Calculations on Al at the Zn position complexed with Ag at the Zn position (Al_Zn–Ag_Zn) in wurtzite zinc oxide (space group P6₃mc, No. 186) (charge 0, atom: Ag with 4 O at 2.24 to 2.37 Å, part of the defect) with r2SCAN ΔSCF (remark: such values missed their lab check, which had only other elements) yield a ΔE_B(Ag 3d) relative to Ag_Zn (q = -1) of 0.53 eV, an initial-state Ag 3d binding-energy shift with respect to the Ag_Zn defect with charge -1 of 0.52 eV and an Ag 3d XPS shift due to final-state effects (referenced to silver substituting for zinc in the -1 charge state) of 0.01 eV.